Computed values

Formula; Space group; Case; Functional; Result
barium magnesium oxide BaMg2O3; #71; -0.8% equibiaxial strain in (100); SG4; "elastic strain energy 1.036 meV per atom; average in-plane normal stress (+ tensile, − compressive) -1.412 GPa"
In2Ga2AsSb3; #25; -1% equibiaxial strain in (100); rev-vdW-DF2; "elastic strain energy 1.588 meV per atom; average in-plane normal stress (+ tensile, − compressive) -0.839 GPa"
Sr2Au intermetallic; #58; -1.2% equibiaxial strain in (010); PET-MAD-S 1.6 (machine-learned potential); "elastic strain energy 1.148 meV per atom; average in-plane normal stress (+ tensile, − compressive) -0.365 GPa"
Cs2ZrCl6; P-3m1; +1.5% uniaxial strain along [1-100], other dimensions held; DFT (PBEsol); "elastic strain energy 0.575 meV per atom; uniaxial stress (+ tensile, − compressive) 0.396 GPa"